DFT-PBEsol run on trigonal barium disilicide finished: density of states within about 0.2 eV of the Fermi level = 0.375 states/eV per atom, mean Fermi velocity = 5.743 10⁵ m/s, shear modulus (Hill average) = 39.79 GPa, Young's modulus (Hill average) = 97.10 GPa, elastic constant C11 = 120.0 GPa, elastic constant C12 = 37.13 GPa
BLYP run on orthorhombic LuHfZr₂ in Cmmm, keeping the ScHfZr₂ lattice finished: density of states within about 0.2 eV of the Fermi level = 1.317 states/eV per atom, mean Fermi velocity = 4.329 10⁵ m/s
MS-B86bl run on hexagonal MgScCu₂ in P6₃/mmc finished: density of states within about 0.2 eV of the Fermi level = 0.720 states/eV per atom
WC run on trigonal Fe₂CoIr₆ in P-31m finished: density of states within about 0.2 eV of the Fermi level = 1.041 states/eV per atom, spin polarisation near the Fermi level = -10.07 %, largest spin moment on one atom = 2.428 μB
r2SCAN+rVV10 run on orthorhombic MnIr₂ in Cmmm, +2.4% [010] uniaxial strain finished: density of states within about 0.2 eV of the Fermi level = 0.916 states/eV per atom, spin polarisation near the Fermi level = 55.11 %, largest spin moment on one atom = 3.457 μB, energy relative to the unstrained cell = 7.550 meV/atom, uniaxial stress, positive in tension = 7.253 GPa
MS-PBEl run on hexagonal MnAu₅ in P-62m, sheared by +6.75% between the [0001] and [1-100] axes finished: density of states within about 0.2 eV of the Fermi level = 0.347 states/eV per atom, spin polarisation near the Fermi level = -18.00 %, largest spin moment on one atom = 4.254 μB
vdW-DF-C09 run on hexagonal Zr₃NiPdCuAl₃ in P-6 finished: density of states within about 0.2 eV of the Fermi level = 0.610 states/eV per atom
DFT-PBEsol run on tetragonal TaRu₂RhAl₂ in P4mm finished: density of states within about 0.2 eV of the Fermi level = 0.481 states/eV per atom, shear modulus (Hill average) = 85.59 GPa, Young's modulus (Hill average) = 227.2 GPa, elastic constant C11 = 269.2 GPa, elastic constant C12 = 172.5 GPa, elastic constant C13 = 189.2 GPa
mBEEF run on orthorhombic ordered Ge₀.₅Si₂.₅C in Amm2, keeping the SnSi₅C₂ lattice finished: density of states within about 0.2 eV of the Fermi level = 0.185 states/eV per atom
DFT-PBEsol run on hexagonal YWB₄ in P6/mmm finished: density of states within about 0.2 eV of the Fermi level = 0.268 states/eV per atom, shear modulus (Hill average) = 206.0 GPa, Young's modulus (Hill average) = 483.5 GPa, elastic constant C11 = 529.7 GPa, elastic constant C12 = 80.39 GPa, elastic constant C13 = 145.5 GPa
HSE12 run on rhombohedral Sn₆PbSi₃ in R3m finished: density of states within about 0.2 eV of the Fermi level = 0.066 states/eV per atom
DFT (r2SCAN) run on orthorhombic V₂Pd in Fmmm finished: density of states within about 0.2 eV of the Fermi level = 0.984 states/eV per atom, mean Fermi velocity = 3.263 10⁵ m/s, Drude plasma energy (mean over directions) = 5.144 eV, resistivity times mean free path, ρλ (mean over directions) = 7.445 10⁻¹⁶ Ω m², energy relative to the P4/nmm structure = 37.99 meV/atom
WC run on hexagonal close-packed titanium, sheared by +1.5% between the [11-20] and [1-100] axes finished: density of states within about 0.2 eV of the Fermi level = 1.173 states/eV per atom, mean Fermi velocity = 2.628 10⁵ m/s
DFT (r2SCAN) run on rhombohedral CuIn₄Sb₄S in R3m, keeping the CdIn₄Sb₄S lattice finished: density of states within about 0.2 eV of the Fermi level = 0.551 states/eV per atom
HISS run on tetragonal Ti₂W in I4/mmm, (001)-plane biaxial strain: +3% finished: density of states within about 0.2 eV of the Fermi level = 1.089 states/eV per atom, mean Fermi velocity = 3.308 10⁵ m/s, energy relative to the unstrained cell = 16.99 meV/atom, mean in-plane stress, positive in tension = 5.242 GPa
DFT-PBEsol run on tetragonal Ru₃Si in P4/mmm finished: density of states within about 0.2 eV of the Fermi level = 0.645 states/eV per atom, mean Fermi velocity = 4.626 10⁵ m/s, Drude plasma energy (mean over directions) = 5.851 eV, Drude plasma energy (in the basal plane) = 6.199 eV, Drude plasma energy (along c) = 5.086 eV, resistivity times mean free path, ρλ (mean over directions) = 8.057 10⁻¹⁶ Ω m²